Calculated properties

Task: estimate the r2SCAN+rVV10 result for BaCuBi (P63/mmc).
Answer: shear modulus of elasticity 30 GPa and Young modulus 74 GPa

Task: estimate the GGA-PBEsol result for A15 Zr3Au (Pm-3n).
Answer: ΔHf -0.4 eV atom⁻¹

Task: estimate the r²SCAN result for Ir2BeAl (Fm-3m).
Answer: ΔHf -0.8 eV atom⁻¹

Q: What does r2SCAN+rVV10 give for orthorhombic Bi1 Cd2 O6 V1 (Cmc2_1)?
A: The bulk elastic modulus is 109 GPa.

Q: What does optB86b-vdW give for orthorhombic Al1 Cl2 F1 (Immm)?
A: The energy relative to competing phases is 23 meV/atom.

Task: estimate the r²SCAN result for monoclinic Ba1 Lu1 O4 Sc1 (C2/m).
Answer: ΔHf -3.6 eV atom⁻¹

Task: estimate the DD-r2SCANH with spin-orbit coupling result for tetragonal F6 Mg1 Zr1 (P4_2/m).
Answer: calculated Eg 11.6 eV

Task: estimate the r²SCAN result for trigonal C2 Mg2 Th1 (P-3m1).
Answer: calculated Eg 1.2 eV